Computed values

We ran LAK on r²SCAN geometries on an O atom (bonded to 2 Ga and 1 Zn; to 1 In, 2 Ga and 1 Zn without the defect; 2.79 Å from the defect) at interstitial H (charge -1; as a hydroxyl; nearest metals Zn at 2.4 Å, Ga at 2.4 Å, Ga at 2.8 Å, Ga at 3.4 Å and Ga at 3.6 Å) in amorphous InGaZnO4 (cooled at 270 K/ps) (remark: such values missed their lab check; a learned potential made the glass; metals trap two of the electrons, and in HSE06 such forms are almost never as stable as charge +1; includes a lasting rearrangement of the glass) and found that its ¹⁷O C_Q is 5.18 MHz.
When Sb_3 on the (101) surface of α-cristobalite SiO2 bearing 4.9 F atoms per nm² (unreacted with the surface) is calculated with r²SCAN+rVV10 (remark: this method missed its lab check), the energy of the heaped or upright form less the flat-lying form is 0.03 eV.